Task: estimate the DFT-r2SCAN result for Ag$_3$SF (space group R3).
Answer: shear modulus 11 GPa and Young's modulus of elasticity 29 GPa

Task: estimate the DFT-r2SCAN result for Cu$_8$Ga$_7$MoO$_{16}$ (space group P1).
Answer: shear modulus 33 GPa and Young's modulus of elasticity 91 GPa

Task: estimate the DFT-r2SCAN result for Sc$_5$PS$_4$ (space group Immm).
Answer: shear modulus 62 GPa and Young's modulus of elasticity 156 GPa

Task: estimate the r2SCAN+rVV10 result for ordered CdTe$_{0.2}$Se$_{0.8}$ (space group I-4).
Answer: shear modulus 14 GPa and Young's modulus of elasticity 39 GPa

Task: estimate the DFT-r2SCAN result for CaNi2Si3 (space group I4/mmm).
Answer: shear modulus 63 GPa and Young's modulus of elasticity 161 GPa

Q: What does DFT (LDA) give for Zr$_5$N$_6$ (space group C2/m)?
A: The shear modulus is 155 GPa and the Young's modulus of elasticity is 381 GPa.

Task: estimate the DFT-r2SCAN result for Nd2Ga2Se (space group R-3m).
Answer: shear modulus 54 GPa and Young's modulus of elasticity 130 GPa

Q: What does DFT-r2SCAN give for Pd$_{21}$Ge$_8$ (space group I4$_1$/a)?
A: The shear modulus is 33 GPa and the Young's modulus of elasticity is 94 GPa.

Q: What does DFT-r2SCAN give for Sr$_3$Ag$_2$In$_3$ (space group Cmcm)?
A: The shear modulus is 17 GPa and the Young's modulus of elasticity is 44 GPa.

Q: What does r2SCAN+rVV10 give for K3Au3Sb2 (space group R-3m)?
A: The shear modulus is 12 GPa and the Young's modulus of elasticity is 31 GPa.

Q: What does r2SCAN+rVV10 give for Sc$_2$BiO (space group P6$_3$/mmc)?
A: The shear modulus is 22 GPa and the Young's modulus of elasticity is 61 GPa.

Q: What does DFT-r2SCAN give for LuSnF$_7$ (space group P2$_1$/c)?
A: The shear modulus is 40 GPa and the Young's modulus of elasticity is 97 GPa.

Task: estimate the DFT-PBEsol result for Hf$_6$NiSb$_2$ (space group P-62m).
Answer: shear modulus 77 GPa and Young's modulus of elasticity 194 GPa

Task: estimate the r2SCAN+D4 result for AsSe2 (space group C2/m).
Answer: shear modulus 16 GPa and Young's modulus of elasticity 41 GPa

Q: What does r2SCAN+rVV10 give for ordered Mg$_{0.25}$Cd$_{0.25}$Zn$_{0.5}$O (space group I-42m)?
A: The shear modulus is 33 GPa and the Young's modulus of elasticity is 92 GPa.

Task: estimate the r2SCAN+rVV10 result for LaAg$_2$Bi$_2$ (space group Cmcm).
Answer: shear modulus 30 GPa and Young's modulus of elasticity 78 GPa